Simulation summary

At the PBEsol ΔSCF on HSE06 geometries level, an O atom (bonded to 2 Ga at 1.88 to 1.89 Å and 1 Zn at 1.94 Å; 3.2 Å from the defect's centre; 1.1 Å into the amorphous InGaZnO4 from the interface) at an O vacancy with added S (charge 0; 0.3 Å into the amorphous Al2O3 from the interface) in a stack of all-amorphous Al2O3-on-InGaZnO4 stack (remark: atoms' shifts narrowly missed their lab check; one small model of the interface; includes a wider rearrangement of the stack) shows a ΔBE (O 1s, same atom, with defect minus without) of -0.17 eV, an initial-state contribution to the O 1s core-level shift relative to the same atom without the defect of -0.34 eV and a final-state term of ΔE_B(O 1s) relative to the same atom in the defect-free model of 0.17 eV.

According to PBEsol ΔSCF on HSE06 geometries, an O atom (bonded to 2 Al at 1.85 to 1.93 Å and 2 Ga at 2.09 to 2.23 Å; 2.7 Å from the defect's centre; 1.2 Å into the amorphous Al2O3 from the interface) at interstitial H (charge +1; 0.1 Å into the amorphous Al2O3 from the interface) in a stack of a-Al2O3 on (-201)-oriented β-Ga2O3 (remark: atoms' shifts narrowly missed their lab check; one small model of the interface; the glass has partly ordered; includes this model's interface dipole) has an O 1s CLS vs. the mean O 1s line in pristine β-Ga2O3 of 0.93 eV, an initial-state part of the O 1s shift (relative to the mean line inside the β-Ga2O3 without the defect) of 0.62 eV and a final-state (screening) part of the O 1s shift (relative to the mean line inside the β-Ga2O3 without the defect) of 0.31 eV.

At the HSE06 ΔSCF level, an O atom (bonded to 3 Al at 1.79 to 1.96 Å; 4.6 Å into the amorphous Al2O3 from the interface) in a stack of orthorhombic HfO2(100)/amorphous Al2O3 stack (remark: atoms' shifts narrowly missed their lab check; one small model of the interface) shows an O 1s core-level shift with respect to the mean binding energy in the a-Al2O3 interior of -0.15 eV.

At the HSE06 ΔSCF on r2SCAN+rVV10 geometries level, an O atom (in C4H12NO3Si; bonded to 2 O) of the adsorbed product of the step O-SiMe2(NMe2)* + O3 → O-SiMe(NMe2)(OOOMe)* (earlier: SiMe2(NMe2)2 binds at O-H and loses NMe2 as HNMe2) on (101) face of alpha-cristobalite SiO2 carrying 4.9 hydroxyls per square nanometre as single silanols (coverage 0.61 per nm²) (remark: not checked against measurements; the product may have lower forms; less sure, as electrons probably drifted into a level that the hole pulls down) shows a ΔE_B(O 1s) vs. gaseous O3 (O bonded to 2 O) of -7.26 eV.

According to PBEsol ΔSCF on HSE06 geometries, an O atom (bonded to 2 Si at 1.60 Å with an angle of 134°; 3.0 Å from the defect's centre; 5.2 Å into the amorphous SiO2 from the other interface) at interstitial H (charge -1; 6.0 Å into the amorphous SiO2 from the interface) in a stack of SiO2 on Si(111) (remark: atoms' shifts narrowly missed their lab check; one small model of the interface) has an O 1s binding energy shift relative to the average inside the defect-free amorphous SiO2 of -0.79 eV, an O 1s binding energy shift due to initial-state effects, relative to the line averaged over the interior of the amorphous SiO2 before the defect is introduced of -0.76 eV and an O 1s CLS, screening part (ref. mean line inside defect-free a-SiO2) of -0.03 eV.

According to r2SCAN ΔSCF, an O atom (neighbours Ga at 1.87 Å (which has 4 O), Ga at 1.89 Å (4 O), Ga at 2.04 Å (5 O); 3.32 Å from the defect) at an O vacancy with one H 2.5 Å away (charge -1; as H on metal; the missing O was bonded to 2 Ga and 2 Zn; the metals nearest to the vacant site are Zn at 1.6 Å, Ga at 2.1 Å, Ga at 2.2 Å, Zn at 2.4 Å and Ga at 3.6 Å) in amorphous oxide of Ga and Zn in the atomic ratio 2:1 (remark: not checked against measurements; a learned potential made the glass; metals trap two of the electrons; without the cell's charged background, about 0.2 eV higher per unit of positive charge) has a ΔBE(O 1s) relative to the O mean in the defect-free film of 0.06 eV.

At the PBEsol ΔSCF on r2SCAN geometries level, the Lu-Cu pair (Lu_Hf–Cu_i) in baddeleyite-type HfO2 (charge -2, atom: O with 1 Cu at 2.07 Å, 2 Hf at 2.08 to 2.10 Å, 1 Lu at 2.20 Å and 1 O at 2.52 Å, 2.1 Å from the defect) (remark: such values missed their lab check; less sure, as charge may have moved towards the hole) shows an O 1s BE shift referenced to the same crystallographic site in the pristine host of -0.81 eV and an O 1s XPS chemical shift vs. the mean of all oxygen sites in the defect-free crystal of -1.05 eV.

According to r2SCAN ΔSCF on r2SCAN+rVV10 geometries, an O atom (bonded to C, and to Cu of the surface) of intact adsorbed acetic acid on uncovered (100) face of copper (coverage 0.99 per nm²) (remark: not checked against measurements) has a BE(O 1s) + Φ(adsorbate-free surface) − BE(O 1s, O bonded to C in AcOH gas) of -1.24 eV, an O 1s BE shift, initial-state part (adsorbate-free surface WF added, reference: O bonded to C in gas-phase AcOH) of 1.77 eV and an O 1s BE shift due to final-state effects, referenced to O bound to C in AcOH vapor (WF of the adsorbate-free surface added to the BE) of -3.01 eV.

According to PBEsol ΔSCF on HSE06 geometries, an O atom (bonded to 3 Zr at 2.07 to 2.15 Å; 2.0 Å from the defect's centre; 3.9 Å into the amorphous ZrO2 from the interface) at an O vacancy (charge +2; 5.7 Å into the amorphous ZrO2 from the interface) in a stack of all-amorphous ZrO2-on-Al2O3 stack (remark: atoms' shifts narrowly missed their lab check; one small model of the interface; includes a wider rearrangement of the stack) has an O 1s binding energy shift relative to the average inside the defect-free amorphous ZrO2 of 0.84 eV, an O 1s binding energy shift due to initial-state effects, relative to the line averaged over the interior of the amorphous ZrO2 before the defect is introduced of 0.80 eV and an O 1s CLS, screening part (ref. mean line inside defect-free a-ZrO2) of 0.04 eV.

At the r2SCAN ΔSCF on HSE06 geometries level, an O atom (bonded to 1 Ge at 1.75 Å and 1 Hf at 2.10 Å with an angle of 155°; 3.2 Å from the defect's centre; 0.6 Å into the amorphous HfO2 from the interface) at a Ge dangling bond (backed by three Ge) with added F (charge 0; 0.1 Å into the amorphous HfO2 from the interface) in a stack of HfO2/Ge(001) (remark: atoms' shifts narrowly missed their lab check; one small model of the interface; includes a wider rearrangement of the stack; atoms move off their sites) shows an O 1s binding energy shift relative to the average inside the defect-free amorphous HfO2 of -0.47 eV.

At the PBEsol ΔSCF on HSE06 geometries level, an O atom (bonded to 2 Ga at 1.91 to 2.02 Å and 2 In at 2.17 to 2.48 Å; 4.4 Å from the defect's centre; 4.4 Å into the amorphous InGaZnO4 from the interface) at an O vacancy (charge +2; 0.9 Å into the amorphous InGaZnO4 from the interface) in a stack of amorphous HfO2 on amorphous InGaZnO4 (remark: atoms' shifts narrowly missed their lab check; one small model of the interface; includes a wider rearrangement of the stack) shows an O 1s binding energy shift relative to the average inside the defect-free amorphous InGaZnO4 of 0.79 eV, an O 1s binding energy shift due to initial-state effects, relative to the line averaged over the interior of the amorphous InGaZnO4 before the defect is introduced of 0.89 eV and an O 1s CLS, screening part (ref. mean line inside defect-free a-InGaZnO4) of -0.10 eV.

According to r2SCAN ΔSCF on r2SCAN+rVV10 geometries, an O atom (bonded to C and Si, and to Ti of the surface) of intact adsorbed SiMe3(OMe) on clean anatase TiO2(101) (coverage 0.86 per nm²) (remark: not checked against measurements) has a core-level O 1s binding-energy shift (relative to O bonded to C and Si in gaseous SiMe3(OMe)) of 0.55 eV, an initial-state part of the O 1s shift (relative to O bonded to C and Si in gaseous SiMe3(OMe)) of 2.11 eV and a final-state (screening) part of the O 1s shift (relative to O bonded to C and Si in gaseous SiMe3(OMe)) of -1.56 eV.

At the HSE06 ΔSCF on r2SCAN geometries level, an O atom (of a hydroxyl; neighbours In at 2.28 Å (which has 6 O), In at 2.29 Å (6 O), In at 2.45 Å (6 O); H at 0.996 Å; 1.0 Å from the defect) at interstitial H (charge -1; as a hydroxyl; nearest metals In at 2.6 Å, In at 2.8 Å, In at 2.8 Å, In at 2.8 Å and In at 2.8 Å) in amorphous In-Zn oxide (In:Zn = 5:1) (remark: a learned potential made the glass; it may ionize in a larger cell; metals trap two of the electrons, and in HSE06 such forms are almost never as stable as charge +1; includes a lasting rearrangement of the glass; without the cell's charged background, about 0.2 eV higher per unit of positive charge) shows a ΔBE(O 1s) relative to the O mean in the defect-free film of 1.13 eV.

According to r2SCAN ΔSCF on r2SCAN+rVV10 geometries, an O atom (bonded to C, and to Ga of the surface) of intact adsorbed acetylacetone (enol) on GaN(10-10) (clean surface) (coverage 1.01 per nm²) (remark: not checked against measurements; at best metastable, as a reacted form is lower) has an O 1s XPS chemical shift from O bound to C in gas-phase acetylacetone (Hacac) of -0.46 eV, an initial-state part of the O 1s shift (relative to O bonded to C in gaseous Hacac) of 1.05 eV and a final-state part of the O 1s core-level shift relative to O bonded to C in gas-phase Hacac of -1.51 eV.

According to PBEsol ΔSCF on r2SCAN geometries, the P-vacancy pair (P_Si–Vac_Si) in tetragonal HfSiO4 (#141) (charge -3, atom: O with 1 P at 1.54 Å and 2 Hf at 2.19 to 2.40 Å, 1.5 Å from the defect) (remark: such values missed their lab check) has an O 1s binding energy shift with respect to the pristine bulk of 0.42 eV.

According to HSE06 ΔSCF, an O atom (bonded to 2 Si at 1.60 Å with an angle of 122°; 4.0 Å from the defect's centre; 2.6 Å into the amorphous SiO2 from the interface) at a Si dangling bond (backed by three Si, a centre of the Pb family) with N in place of the Si (charge 0; 1.2 Å into the Si0.75Ge0.25 from the interface) in a stack of SiO2/Si0.75Ge0.25(110) system with the in-plane lattice parameter fixed to that of Si (remark: atoms' shifts narrowly missed their lab check; one small model of the interface) has an O 1s binding energy shift relative to the average inside the defect-free amorphous SiO2 of -0.52 eV.

At the LAK ΔSCF on r2SCAN geometries level, an O atom (of a hydroxyl; neighbours Ga at 1.93 Å (which has 5 O), In at 2.41 Å (7 O); H at 0.971 Å; 0.97 Å from the defect) at interstitial H (charge +1; as a hydroxyl; nearest metals Ga at 2.3 Å, In at 2.7 Å, Ga at 3.1 Å, In at 3.3 Å and Ga at 3.3 Å) in amorphous oxide of In and Ga in the atomic ratio 1:2 (remark: a learned potential made the glass; without the cell's charged background, about 0.2 eV higher per unit of positive charge) shows a ΔBE(O 1s) relative to the O mean in the defect-free film of 1.89 eV.

At the r2SCAN ΔSCF level, an O atom (neighbours Ga at 1.81 Å (which has 4 O), Ga at 1.84 Å (4 O), Zn at 2.11 Å (4 O); 3.52 Å from the defect) at an O vacancy (charge +2; the missing O was bonded to 2 Ga and 1 Zn; nearest metals Zn at 2.5 Å, Ga at 2.9 Å, Ga at 2.9 Å, Zn at 2.9 Å and Ga at 3.1 Å) in amorphous oxide of Ga and Zn in the atomic ratio 1:1 (remark: not checked against measurements; a learned potential made the glass; includes a lasting rearrangement of the glass; without the cell's charged background, about 0.2 eV higher per unit of positive charge) shows a ΔBE(O 1s) relative to the O mean in the defect-free film of -0.42 eV.

At the HSE06 ΔSCF level, an O atom (bonded to 2 Al at 1.77 to 1.79 Å and 1 In at 2.18 Å; 2.6 Å from the defect's centre; 2.2 Å into the amorphous Al2O3 from the interface) at an O vacancy (charge +2; 1.2 Å into the amorphous Al2O3 from the interface) in a stack of all-amorphous Al2O3-on-In3GaZn2O8 stack (remark: atoms' shifts narrowly missed their lab check; one small model of the interface; includes a wider rearrangement of the stack) shows an O 1s binding energy shift relative to the average inside the defect-free amorphous Al2O3 of -0.16 eV.

At the r2SCAN ΔSCF on r2SCAN+rVV10 geometries level, an O atom (bonded to C and Ti, and to Si of the surface; one of 2 alike) of intact adsorbed Ti(OiPr)4 on bare (010) surface of NiSi (space group Pnma, b < a and b < c) (coverage 0.44 per nm²) (remark: not checked against measurements; the thin slab distorts; the surface is metastable, as it has a lower form; partly dissociated, with a bond stretched by over 18%) shows a core-level O 1s binding-energy shift (relative to O bonded to C and Ti in gaseous Ti(OiPr)4, after adding the adsorbate-free surface's work function) of 0.65 eV, an initial-state part of the O 1s shift (relative to O bonded to C and Ti in gaseous Ti(OiPr)4, after adding the adsorbate-free surface's work function) of 2.52 eV and a final-state (screening) part of the O 1s shift (relative to O bonded to C and Ti in gaseous Ti(OiPr)4, after adding the adsorbate-free surface's work function) of -1.87 eV.

According to LAK ΔSCF on r2SCAN geometries, the O atom (of those within 4 Å) whose 1s level changes most at an O vacancy (charge 0) in amorphous oxide of In and Ga in the atomic ratio 1:5 (remark: not checked against measurements; a learned potential made the glass; some sites include a lasting rearrangement of the glass) has a ΔE_B(O 1s) averaged over the 11 sites with a first coordination shell of 1 In and 2 Ga, measured from the mean O value in the film without defects of -0.23 eV.

At the HSE06 ΔSCF on r2SCAN geometries level, substitutional Ag on the Hf site in HfZrO4 (#7) (polar orthorhombic phase, Hf and Zr in alternate (001) planes, charge -1, atom: O with 1 Ag at 2.02 Å, 1 Hf at 2.14 Å and 1 Zr at 2.17 Å, 2.0 Å from the defect) (remark: such values missed their lab check) shows an O 1s BE shift referenced to the same crystallographic site in the pristine host of -0.25 eV and an O 1s XPS chemical shift vs. the mean of all oxygen sites in the defect-free crystal of -0.49 eV.

According to RPBE ΔSCF on r2SCAN+rVV10 geometries, an O atom (bonded to C, and to 3 Ta of the surface) of intact adsorbed acetic acid on uncovered (110) face of tantalum (coverage 0.81 per nm²) (remark: not checked against measurements; at best metastable, as a reacted form is lower) has a BE(O 1s) + Φ(adsorbate-free surface) − BE(O 1s, O bonded to C in AcOH gas) of -1.28 eV.

At the PBEsol ΔSCF on HSE06 geometries level, an O atom (bonded to 1 Si at 1.59 Å and 1 Ga at 1.79 Å with an angle of 121°; 3.0 Å from the defect's centre; 1.3 Å into the amorphous SiO2 from the interface at the N face (000-1) of GaN) at an N dangling bond (backed by three Ga) with O in place of the N (charge 0; 1.0 Å into the GaN from the interface at the N face (000-1) of GaN) in a stack of SiO2/GaN system (polar GaN orientations) (remark: atoms' shifts narrowly missed their lab check; one small model of the interface) shows a ΔBE (O 1s, same atom, with defect minus without) of -0.13 eV, an initial-state contribution to the O 1s core-level shift relative to the same atom without the defect of -0.16 eV and a final-state term of ΔE_B(O 1s) relative to the same atom in the defect-free model of 0.03 eV.